According to DFT-r2SCAN, an O atom (bonded to 1 In, 1 Ga and 1 Zn; 3.86 Å from the defect) at an O vacancy holding one H (charge -1; as H on metal; the missing O was bonded to 2 In, 1 Ga and 1 Zn; nearest metals Ga at 1.7 Å, Zn at 2.6 Å, In at 2.6 Å, In at 3.0 Å and Zn at 3.4 Å) in low-density amorphous InGaZnO₄ (4.75 g/cm³) (remark: such values missed their lab check; a learned potential made the glass; it may ionize in a larger cell; metals trap two of the electrons, and in HSE06 such forms are almost never as stable as charge +1; includes a lasting rearrangement of the glass) has a NQCC C_Q for ¹⁷O of 5.18 MHz and a η (EFG) of 0.71.